Task: estimate the DFT-PBE result for Mn2CuCoGe2 [P-6m2] (+0.8% uniaxial strain along [1-100]).
Answer: lattice constant a 4.131 Å, lattice constant c 5.267 Å, density 8.105 g/cm³, mean distance to the nearest neighbour 2.448 Å, shortest distance from Mn to its first shell of neighbours 2.596 Å and longest distance from Mn to its first shell of neighbours 2.748 Å

Q: What does DFT-PBEsol give for ZrOS [P2_13]?
A: The lattice constant a is 5.680 Å, the density is 5.049 g/cm³, the mean distance to the nearest neighbour is 2.242 Å, the shortest distance from O to its first shell of neighbours is 2.073 Å and the longest distance from O to its first shell of neighbours is 2.073 Å.
When it is measured, a = 5.7 Å (cubic) and the density is 4.87 g/cm³ (cubic).

Q: What does DFT (LDA) give for PdNiSi2 [Pmn2_1]?
A: The lattice constant a is 3.390 Å, the lattice constant b is 5.328 Å, the lattice constant c is 5.773 Å, the density is 7.047 g/cm³, the mean distance to the nearest neighbour is 2.319 Å and the shortest distance from Pd to its first shell of neighbours is 2.317 Å.

Q: What does DFT-r2SCAN give for SnSi5C6 [C2] (at 10 GPa)?
A: The lattice constant a is 9.827 Å, the lattice constant b is 4.407 Å, the lattice constant c is 6.223 Å, the density is 4.299 g/cm³, the mean distance to the nearest neighbour is 1.877 Å and the shortest distance from Sn to its first shell of neighbours is 2.084 Å.

Q: What does DFT-PBE give for Ta3Ti2WN6 [P3]?
A: The lattice constant a is 5.174 Å, the lattice constant c is 5.753 Å, the density is 11.29 g/cm³, the mean distance to the nearest neighbour is 2.050 Å, the shortest distance from Ta to its first shell of neighbours is 2.145 Å and the longest distance from Ta to its first shell of neighbours is 2.170 Å.

Q: What does DFT-PBE give for ordered Si0.5Ge0.5 [Cm]?
A: The lattice constant a is 13.17 Å, the lattice constant b is 3.970 Å, the lattice constant c is 9.716 Å, the density is 3.785 g/cm³, the mean distance to the nearest neighbour is 2.407 Å and the β of the conventional cell is 119.5 °.

Q: What does DFT-PBE give for TaMo3N4 [R-3m] (at 12 GPa)?
A: The lattice constant a is 3.061 Å, the lattice constant c is 29.66 Å, the density is 10.87 g/cm³, the mean distance to the nearest neighbour is 2.151 Å, the shortest distance from Mo to its first shell of neighbours is 2.152 Å and the longest distance from Mo to its first shell of neighbours is 2.173 Å.

Task: estimate the DFT-PBEsol result for PtNi2 [P-3m1].
Answer: lattice constant a 2.625 Å, lattice constant c 6.170 Å, density 14.09 g/cm³ and mean distance to the nearest neighbour 2.486 Å